compound & symmetry & system & functional & result \\
\hline
Ba5Mg4Ga & - & slab cut parallel to the (110) plane, ~9 Å thick ({110} of the parent cubic lattice), outermost Ga replaced by Al & HSEsol & vacuum work function 2.60 eV \\
In5N2PAs2 & R3m, No. 160 & - & BEEF-vdW & density of states within about 0.2 eV of the Fermi energy 0.086 states/eV per atom \\